Computed values

clean (100)-oriented TiN surface, RuO4 adsorbed on a full inhibitor layer of ethanethiol (bound by EtSH → C2H5S* + ½ H2; 5.0 per nm²), 1.78 nm² supercell
functional: transition-state theory on r2SCAN+rVV10
remark: not checked against measurements; the adsorbed precursor is ionized, so this holds only at about one per cell; with estimated vibrations
activation energy for molecular desorption from the Arrhenius equation at 250 °C: 0.61 eV
log10 A (s⁻¹), molecular desorption, 250 °C: 15.4
common logarithm of k_des in s⁻¹ for the molecularly adsorbed species leaving intact at 150 °C: 8.1
common logarithm of k_des in s⁻¹ for the molecularly adsorbed species leaving intact at 250 °C: 9.6
common logarithm of k_des in s⁻¹ for the molecularly adsorbed species leaving intact at 350 °C: 10.5

amorphous HfO2 with 6.7 OH per nm², (cyclopentadienyl)tris(dimethylamido)hafnium adsorbed on a full inhibitor layer of ethanol (bound by EtOH + OH* → C2H5O* + H2O; 5.9 per nm²), less one molecule per cell,, 1.19 nm² cell
functional: transition-state theory on rev-vdW-DF2//r2SCAN+rVV10
remark: not checked against measurements; one patch of a glass that a learned potential made; with estimated vibrations
activation energy for molecular desorption from the Arrhenius equation at 250 °C: 0.67 eV
common logarithm of k_des in s⁻¹ for the molecularly adsorbed species leaving intact at 150 °C: 11.1
common logarithm of k_des in s⁻¹ for the molecularly adsorbed species leaving intact at 250 °C: 12.6